Calculated properties

crystal, case, theory, remark, result
reaction RuCp2* → Ru(Cp)* + (Cp)* on Ru(0001) precovered with 10.1 H per nm², 1.59 nm² cell, optB88-vdW//rev-vdW-DF2, the same calculation in rev-vdW-DF2 missed its lab check on clean surfaces' barriers; the search may have missed a lower arrangement of the layer; DFT didn't follow the whole path; the clean surface's value is doubtful, "TS energy shift, covered minus clean surface, gas-referenced 0.40 eV"
(111) surface of silicon with one H atop every top-layer Si atom, "etch step (*Si)2Si(OH)2 + H2O2(g) → (*Si)Si(OH)3 + *Si(OH) (H2O2 breaking the Si-Si back bond; once the site has reacted with 1 H2O), 1.15 nm² cell", r²SCAN+rVV10, -, length of the new Si-O bond in the product (shorter of two) 1.67 Å; length of the new Si-O bond in the product (longer of two) 1.69 Å
gaseous Se(SiH3)⁻, "singlet, anion of: (silyl)selenium", ωB97X-D3(BJ), -, Se-Si internuclear distance 2.184 Å
unmodified HfO₂(001) in the monoclinic phase, "ordered monolayer of the phosphonic acid C12H11O3P (R-PO(OH)2 → RPO3H* + H*, R = biphenyl-4-yl, H* on a surface anion), 3.79 molecules per nm², 2 per cell", rev-vdW-DF2, this kind of calculation missed its lab check; such changes were mostly too negative; includes a rearrangement of the surface, coating-induced vacuum level shift without band bending -1.89 eV
gaseous ZrCl3(OPh), name: trichloro(phenoxo)zirconium, ωB97X-D3(BJ), -, r(Zr-Cl) (center to ligand) 2.333 Å; Zr-O internuclear distance 1.882 Å; Cl–Zr–Cl angle 110 degrees; smallest angle between Zr–Cl and Zr–O bonds at the same Zr atom 108 degrees; maximum bond angle θ(Cl-Zr-O) 109 degrees
gas-phase ion-pair formation e⁻ + PH(NHMe)2 → PH(NHMe)⁻ + NHMe⁺ (rearranged) + e⁻, -, B2GP-PLYP-D3(BJ)//ωB97X-D3(BJ), not checked against measurements, thermochemical threshold at 0 K 8.47 eV
V_Si on the Ru/Si-terminated (110) surface of CsCl-type RuSi, ideal cut, RPBE + transition-state theory with r²SCAN vibrations, the same calculation in r2SCAN missed its lab check on pure metals' adatoms, "log10 D of the defect itself, not weighted by its concentration, in cm²/s at 300 °C across [001] -16.6; log10(δD_s / cm³ s⁻¹) at 100 °C across [001], stoichiometric crystal -60.9; log10(δD_s / cm³ s⁻¹) at 300 °C across [001], stoichiometric crystal -42.9; log10(δD_s / cm³ s⁻¹) at 400 °C across [001], stoichiometric crystal -38.0"
a single Si adatom on Cu(111), -, r²SCAN+rVV10, -, "nearest Cu neighbor distance at the minimum-energy binding site 2.28 Å; adatom height at the lowest-energy site, relative to the outermost atom of the clean surface 1.72 Å; Bader charge at the lowest-energy site 0.31 e; abs(μ_spin) on the adatom (Hirshfeld, lowest site) 0.00 Bohr magnetons; relative energy of the hcp site with respect to the fcc site 0.046 eV"
"one Mn atom on a perfect, vacancy-free 1H-MoTe₂ ML sheet (freestanding)", -, rev-vdW-DF2 on r²SCAN+rVV10 geometries, not checked against measurements, ΔE‡ for passage through the sheet from the most stable site 2.95 eV
gas-phase ion-pair formation e⁻ + Si(NMe2)(OMe)2 → Si(OMe)2⁺ + NMe2⁻ + e⁻, -, ωB97M-V//ωB97X-D3(BJ), not checked against measurements, thermochemical threshold at 0 K 9.90 eV
Al atom adsorbed on Al-terminated D022-Al₃Ta(101), "ideal cut, lowest-energy termination", r²SCAN, not checked against measurements; this ideal face wouldn't be stable in equilibrium, "attempt frequency ν0 (Vineyard) across [010] 27 THz; unstable-mode frequency at the saddle point, across [010] (magnitude) 3.1 THz"
exchange reaction SiBr₄(g) + AlH(CH₃)₂(g) → SiHBr₃(g) + Al(CH₃)₂Br(g), -, ωB97X-D3(BJ), -, "entropy of the singlet transition state for step 2 of 2 relative to the separated reactants at 298 K and 1 bar -169.4 J/(mol K); zero-point energy contribution to the transition-state enthalpy relative to the separated reactants (singlet pathway, step 2 of 2) 10.6 kJ/mol"